Computed values

According to r2SCAN+rVV10, Tl2GeO3 in Cmc21, #36 has a valence-band density-of-states effective mass of 3.1 m_0, an effective density of states for holes at T = 300 K of 1.3e+20 per cm³ and an energy separation between the two highest valence bands of 0.00 eV.
At the HSE06 hybrid DFT level, Sr2GaGeN in P21/m, #11 shows a theoretical band gap E_g of 0.50 eV.
According to r2SCAN meta-GGA, Ce2CdN2Se2 in P42/nmc has a magnitude of the N quadrupole coupling constant of 0.211 MHz, a highest-frequency N NQR line of 0.168 MHz, a V_zz(Se) of -13.6 ×10²¹ V/m² and a quadrupole asymmetry parameter for selenium of 0.12.
According to r2SCAN meta-GGA, ScTaPd14 in P4/mmm has a plasma frequency ω_p of 3.87 eV, a r.m.s. Fermi speed of 3.03 ×10⁵ m/s, a ρ_0λ product of 12.4 ×10⁻¹⁶ Ω m², a ħω_p,min of 3.55 eV, a maximum plasma energy ħω_p of 4.02 eV and a product of bulk resistivity and mean free path (ρ_0λ) along the optimal axis of 11.8 ×10⁻¹⁶ Ω m².